Computed values

O1-nickel(IV) oxide [P-3m1]
functional: r2SCAN+U+rVV10
bulk modulus: 85 GPa

RbLiCdO2 [C2/m]
functional: DFT (r2SCAN)
bulk modulus: 52 GPa

NdFe2Ge2 [I4/mmm], (104) face
functional: DFT (r2SCAN)
surface energy: 1.30 J/m2

La12Co6Ag [Im-3]
functional: DFT (r2SCAN)
largest atomic moment: 0.96 μB
magnetisation: 0.01 T
size of the spin polarisation at Fermi level: 3 %
lead of parallel spins over the best other order: -18 meV per magnetic atom